Simulation summary

[DFT (PBE)] HfCo2Ge2 in I4/mmm: net spin moment = 0.0 μB per atom
[r2SCAN+U] lithium vanadium oxide (LiV4O5) in P-1, triclinic: theoretical electronic band gap = 0.3 eV
[DFT (r2SCAN)] rubidium sodium scandium fluoride (RbNa2ScF6) in R3, rhombohedral: cell volume per atom = 15 A^3/atom
[DFT (r2SCAN)] potassium silver lutetium selenide (KAgLu2Se4) in Imma, orthorhombic: theoretical minimum direct band gap = 2.25 eV
[DFT (PBE)] scandium iridium boride (ScIr3B2) in P6/mmm, hexagonal: ρ = 13.15 g/cm3, cohesive energy of the solid = 6.82 eV/atom, electronic DOS g(E_F) = 0.24 per eV per atom
[HSEsol] barium erbium copper selenide (BaErCuSe3) in Cmcm, orthorhombic (remark: 4f levels left out): theoretical electronic band gap = 1.6 eV
[evGW0 from PBE] lithium triborate in C2, monoclinic: minimum vertical QP gap in eigenvalue-only self-consistent GW with fixed W (evGW0) = 11.03 eV; vs measured: LiB3O5 (Pna21): optical gap = 8.0 eV (single crystal, absorption edge at 155 nm)
[DFT (r2SCAN)] Cs3RhF6 in Fm-3m: ρ = 4.77 g/cm3, formation energy ΔE_cp relative to the most competing phases = 5 meV per atom, cohesive energy of the solid = 3.88 eV/atom
[r2SCAN+rVV10] TcRb2NCl5 in Pnma, orthorhombic: enthalpy of formation = -1.5 eV/atom
[r2SCAN+U] cesium iron oxide (CsFeO2) in R-3c, rhombohedral: theoretical electronic band gap = 3.8 eV
[hybrid DFT (HSE06)] CoFe3O6 in Cm: maximum atomic magnetic moment μ_max = 3.95 Bohr magnetons, μ_0M = 0.11 T, energy gain of the FM state over the most stable alternative spin configuration = -246 meV per magnetic atom
[r2SCAN+rVV10] scandium indium telluride (ScInTe2) in P-3m1, trigonal: theoretical electronic band gap = 0.0 eV
[hybrid DFT (HSE06)] thallium(I) hydroxide in R-3m, rhombohedral: theoretical minimum direct band gap = 1.49 eV
[r2SCAN+rVV10] Se3I2Br2 in C2/m: enthalpy of formation = 0.0 eV/atom
[DFT (r2SCAN)] europium thiosilicate in P2_1, monoclinic: maximum atomic magnetic moment μ_max = 6.88 Bohr magnetons, μ_0M = 0.98 T, energy gain of the FM state over the most stable alternative spin configuration = 3 meV per magnetic atom
[r2SCAN+U] KV3O5 in P21: ρ = 4.20 g/cm3, formation energy ΔE_cp relative to the most competing phases = 4 meV per atom